Task: estimate the r2SCAN+rVV10 result for Hf2TiO6 in P-3m1 (remark: doubtful: it includes the strain energy of another functional's geometry).
Answer: formation energy -3.64 eV per atom

Q: What does DFT (LDA) give for S4SiTi in P-4m2, no. 115?
A: The formation energy is -0.94 eV per atom.